Computed values

crystal; symmetry; method; result
monoclinic Au2Pd2Zn7; C2/m; r2SCAN meta-GGA; "electron occupation of the 4d subshell per palladium atom 9.6; normalized first moment of the occupied Pd 4d projected density of states about EF -3.32 eV; electron occupation of the 5d subshell per gold atom 9.8; normalized first moment of the occupied Au 5d projected density of states about EF -4.98 eV; electron occupation of the 3d subshell per zinc atom 10; normalized first moment of the occupied Zn 3d projected density of states about EF -7.69 eV"
orthorhombic BiGd3O7; Cmcm; r2SCAN meta-GGA; "electron occupation of the 6p subshell per bismuth atom 1.1; centre of gravity of the occupied Bi 6p states with respect to the top of the valence band -4.47 eV; electron occupation of the 2p subshell per oxygen atom 4.9; centre of gravity of the occupied O 2p states with respect to the top of the valence band -2.14 eV"
tetragonal Al4Au3InLa2; P-4m2; r2SCAN meta-GGA; "electron occupation of the 5d subshell per lanthanum atom 2.2; normalized first moment of the occupied La 5d projected density of states about EF -2.16 eV; electron occupation of the 4f subshell per lanthanum atom 0.1; normalized first moment of the occupied La 4f projected density of states about EF -1.78 eV; electron occupation of the 5d subshell per gold atom 9.5; normalized first moment of the occupied Au 5d projected density of states about EF -5.41 eV"
monoclinic MgMn2O4; P21; r²SCAN+U; "electron occupation of the 3d subshell per manganese atom 4.9; centre of gravity of the occupied Mn 3d states with respect to the top of the valence band -3.76 eV; electron occupation of the 2p subshell per oxygen atom 5.2; centre of gravity of the occupied O 2p states with respect to the top of the valence band -3.48 eV"
monoclinic Au2Ga2MgZn2; C2/m; r2SCAN meta-GGA; "electron occupation of the 5d subshell per gold atom 9.6; normalized first moment of the occupied Au 5d projected density of states about EF -5.74 eV; electron occupation of the 3d subshell per zinc atom 10; normalized first moment of the occupied Zn 3d projected density of states about EF -7.81 eV; electron occupation of the 4s subshell per gallium atom 1.5; normalized first moment of the occupied Ga 4s projected density of states about EF -6.87 eV"
tetragonal AlCr2V3; P4/mmm; r2SCAN meta-GGA; "electron occupation of the 3d subshell per vanadium atom 3.9; normalized first moment of the occupied V 3d projected density of states about EF -1.72 eV; electron occupation of the 3d subshell per chromium atom 5.2; normalized first moment of the occupied Cr 3d projected density of states about EF -1.75 eV; electron occupation of the 3p subshell per aluminum atom 2.5; normalized first moment of the occupied Al 3p projected density of states about EF -3.09 eV"
orthorhombic Co2HfSn2; Pmmn; r2SCAN meta-GGA; "electron occupation of the 5p subshell per tin atom 2.8; normalized first moment of the occupied Sn 5p projected density of states about EF -3.61 eV"
tetragonal Ga2RhRuY; I-4m2; r2SCAN meta-GGA; "electron occupation of the 4d subshell per yttrium atom 1.7; normalized first moment of the occupied Y 4d projected density of states about EF -2.59 eV; electron occupation of the 4d subshell per ruthenium atom 7.5; normalized first moment of the occupied Ru 4d projected density of states about EF -1.92 eV; electron occupation of the 4d subshell per rhodium atom 8.4; normalized first moment of the occupied Rh 4d projected density of states about EF -2.43 eV"
orthorhombic AuCaRh; Imma; r2SCAN meta-GGA; "electron occupation of the 4d subshell per rhodium atom 8.7; normalized first moment of the occupied Rh 4d projected density of states about EF -1.94 eV; electron occupation of the 5d subshell per gold atom 9.7; normalized first moment of the occupied Au 5d projected density of states about EF -5.06 eV"
tetragonal Mg2Pt2RhSc5; P4/mbm; r2SCAN meta-GGA; "electron occupation of the 3d subshell per scandium atom 1.9; normalized first moment of the occupied Sc 3d projected density of states about EF -1.99 eV; electron occupation of the 4d subshell per rhodium atom 8.5; normalized first moment of the occupied Rh 4d projected density of states about EF -2.71 eV; electron occupation of the 5d subshell per platinum atom 9.0; normalized first moment of the occupied Pt 5d projected density of states about EF -3.94 eV"
hexagonal As7Co12Mg2; P-6; r2SCAN meta-GGA; "electron occupation of the 3d subshell per cobalt atom 8.0; normalized first moment of the occupied Co 3d projected density of states about EF -2.05 eV; electron occupation of the 4s subshell per arsenic atom 1.6; normalized first moment of the occupied As 4s projected density of states about EF -12.73 eV; electron occupation of the 4p subshell per arsenic atom 3.9; normalized first moment of the occupied As 4p projected density of states about EF -5.22 eV"
La2CoGe; P21/m; r2SCAN meta-GGA; "electron occupation of the 4s subshell per germanium atom 1.4; normalized first moment of the occupied Ge 4s projected density of states about EF -8.17 eV; electron occupation of the 4p subshell per germanium atom 3.0; normalized first moment of the occupied Ge 4p projected density of states about EF -1.99 eV"